r²SCAN gives aluminum niobate [P2/c] a shortest Al nearest-neighbor distance of 1.878 Å.